Computed values

Mg2SnGe2O8 (C2/m); PBEsol+D3(BJ); mean electronic dielectric constant ε∞: 3.540; n∞ (orientational average): 1.881
ordered CsSnBr2.5Cl0.5 (Pmc21); DFT-PBEsol; mean electronic dielectric constant ε∞: 4.196; n∞ (orientational average): 2.049
Cs2LiAlCl6 (Fm-3m), at 1 GPa; AM05; mean electronic dielectric constant ε∞: 3.089; n∞ (orientational average): 1.758; optical anisotropy Δn (ne − no): 0.000
BeAgAuSiS4 (I-4); DFT-PBEsol; mean electronic dielectric constant ε∞: 7.750; n∞ (orientational average): 2.784; optical anisotropy Δn (ne − no): -0.092
ordered Ba0.5Sr0.5Y2O4 (F-43m); DFT-PBEsol; mean electronic dielectric constant ε∞: 3.894; n∞ (orientational average): 1.973; optical anisotropy Δn (ne − no): 0.000
HfZr3N4Se2 (Cm); DFT-PBEsol; mean electronic dielectric constant ε∞: 10.62; n∞ (orientational average): 3.259
BaSrSbF (P4/nmm); r2SCAN+D4 (remark: doubtful); mean electronic dielectric constant ε∞: 5.925; n∞ (orientational average): 2.434
Rb4ZnAs2 (R-3m); DFT-PBEsol (remark: doubtful); mean electronic dielectric constant ε∞: 5.139; mean κ_lat (T = 300 K): 0.723 W/m·K; lattice thermal conductivity perpendicular to the c axis at 300 K: 0.797 W/m·K; κL,c(300 K): 0.576 W/m·K; mean κ_lat of the monoisotopic crystal at T = 300 K: 0.725 W/m·K; n∞ (orientational average): 2.267
Sr4ZnS5 (I4/mmm); r2SCAN+D4; mean electronic dielectric constant ε∞: 5.068; n∞ (orientational average): 2.251; optical anisotropy Δn (ne − no): -0.027
AcAgOTe (P4/nmm); DFT-PBEsol (remark: doubtful); mean electronic dielectric constant ε∞: 8.185; n∞ (orientational average): 2.861
AgCd2AlSe4 (I-42m); N12 (remark: doubtful); mean electronic dielectric constant ε∞: 7.193; n∞ (orientational average): 2.682
Y2ScAg3O6 (C2/m); DFT-r2SCAN; mean electronic dielectric constant ε∞: 4.858; n∞ (orientational average): 2.204
NaIrS2 (R-3m); DFT-PBEsol (remark: doubtful); mean electronic dielectric constant ε∞: 10.08; n∞ (orientational average): 3.175
ordered Mg0.2Zn0.8Se0.2Te0.8 (R3m), at a pressure of 1 GPa; DFT-PBEsol (remark: doubtful); mean electronic dielectric constant ε∞: 8.116; n∞ (orientational average): 2.849
ordered Sr0.5Ca0.5Sc2O4 (F-43m); AM05; mean electronic dielectric constant ε∞: 4.119; n∞ (orientational average): 2.030; optical anisotropy Δn (ne − no): 0.000
Th2N2Se (P-3m1); AK13; mean electronic dielectric constant ε∞: 7.128; n∞ (orientational average): 2.670